Calculated properties

gaseous Sb(OMe)2, name: dimethoxoantimony | binary-encounter-Bethe (BEB) theory on Hartree-Fock orbitals with an ωB97M-V threshold (remark: not checked against measurements) | peak value of the total electron ionisation cross-section Q_ion: 12.5 Å² | electron energy at the peak of the ionisation cross section: 77 eV
gaseous Ti(OiPr)2, name: diisopropoxotitanium | binary-encounter-Bethe (BEB) theory on Hartree-Fock orbitals with an ωB97M-V threshold (remark: not checked against measurements; Hartree-Fock's electronic state may differ from DFT's) | peak value of the total electron ionisation cross-section Q_ion: 22.4 Å² | electron energy at the peak of the ionisation cross section: 80 eV
gaseous CF2Br, name: bromodifluoromethyl radical | binary-encounter-Bethe (BEB) theory on Hartree-Fock orbitals with an ωB97M-V threshold (remark: not checked against measurements) | peak value of the total electron ionisation cross-section Q_ion: 6.89 Å² | electron energy at the peak of the ionisation cross section: 88 eV
gaseous InCl2(OH), name: dichloro(hydroxo)indium | binary-encounter-Bethe (BEB) theory on Hartree-Fock orbitals with an ωB97M-V threshold (remark: not checked against measurements) | peak value of the total electron ionisation cross-section Q_ion: 11.2 Å² | electron energy at the peak of the ionisation cross section: 80 eV
gaseous NiCp, name: (cyclopentadienyl)nickel | binary-encounter-Bethe (BEB) theory on Hartree-Fock orbitals with an ωB97M-V threshold (remark: not checked against measurements; Hartree-Fock's electronic state may differ from DFT's) | peak value of the total electron ionisation cross-section Q_ion: 14.3 Å² | electron energy at the peak of the ionisation cross section: 81 eV
gaseous In(allyl), name: (allyl)indium | binary-encounter-Bethe (BEB) theory on Hartree-Fock orbitals with an ωB97M-V threshold (remark: not checked against measurements; a structure keeps a stray imaginary mode) | peak value of the total electron ionisation cross-section Q_ion: 12.4 Å² | electron energy at the peak of the ionisation cross section: 68 eV
gaseous ScCl3(NCMe), name: (acetonitrile)trichloroscandium | binary-encounter-Bethe (BEB) theory on Hartree-Fock orbitals with an ωB97M-V threshold (remark: not checked against measurements; Hartree-Fock's electronic state may differ from DFT's) | peak value of the total electron ionisation cross-section Q_ion: 18.3 Å² | electron energy at the peak of the ionisation cross section: 72 eV
gaseous Rh(N2), name: (dinitrogen)rhodium | binary-encounter-Bethe (BEB) theory on Hartree-Fock orbitals with an ωB97M-V threshold (remark: not checked against measurements; Hartree-Fock's electronic state may differ from DFT's) | peak value of the total electron ionisation cross-section Q_ion: 8.11 Å² | electron energy at the peak of the ionisation cross section: 80 eV
gaseous BCl2(PH3), name: dichloro(phosphine)boron | binary-encounter-Bethe (BEB) theory on Hartree-Fock orbitals with an ωB97M-V threshold (remark: not checked against measurements) | peak value of the total electron ionisation cross-section Q_ion: 13.0 Å² | electron energy at the peak of the ionisation cross section: 66 eV
gaseous Zn(dmae), name: (2-dimethylaminoethoxo)zinc | binary-encounter-Bethe (BEB) theory on Hartree-Fock orbitals with an ωB97M-V threshold (remark: not checked against measurements) | peak value of the total electron ionisation cross-section Q_ion: 16.4 Å² | electron energy at the peak of the ionisation cross section: 82 eV
gaseous RuMeCl2, name: dichloro(methyl)ruthenium | binary-encounter-Bethe (BEB) theory on Hartree-Fock orbitals with an ωB97M-V threshold (remark: not checked against measurements; Hartree-Fock's electronic state may differ from DFT's) | peak value of the total electron ionisation cross-section Q_ion: 14.0 Å² | electron energy at the peak of the ionisation cross section: 73 eV
gaseous TiH, name: titanium monohydride | binary-encounter-Bethe (BEB) theory on Hartree-Fock orbitals with an ωB97M-V threshold (remark: not checked against measurements; Hartree-Fock's electronic state may differ from DFT's) | peak value of the total electron ionisation cross-section Q_ion: 5.54 Å² | electron energy at the peak of the ionisation cross section: 44 eV
gaseous ReCl4, name: rhenium tetrachloride | binary-encounter-Bethe (BEB) theory on Hartree-Fock orbitals with an ωB97M-V threshold (remark: not checked against measurements; Hartree-Fock's electronic state may differ from DFT's) | peak value of the total electron ionisation cross-section Q_ion: 15.8 Å² | electron energy at the peak of the ionisation cross section: 74 eV
gaseous MoEt, name: ethylmolybdenum | binary-encounter-Bethe (BEB) theory on Hartree-Fock orbitals with an ωB97M-V threshold (remark: not checked against measurements; Hartree-Fock's electronic state may differ from DFT's) | peak value of the total electron ionisation cross-section Q_ion: 12.1 Å² | electron energy at the peak of the ionisation cross section: 66 eV
gaseous TaClBr3, name: tribromochlorotantalum | binary-encounter-Bethe (BEB) theory on Hartree-Fock orbitals with an ωB97M-V threshold (remark: not checked against measurements; Hartree-Fock's electronic state may differ from DFT's) | peak value of the total electron ionisation cross-section Q_ion: 18.2 Å² | electron energy at the peak of the ionisation cross section: 66 eV
gaseous POI, name: iodooxophosphorus | binary-encounter-Bethe (BEB) theory on Hartree-Fock orbitals with an ωB97M-V threshold (remark: not checked against measurements) | peak value of the total electron ionisation cross-section Q_ion: 9.14 Å² | electron energy at the peak of the ionisation cross section: 65 eV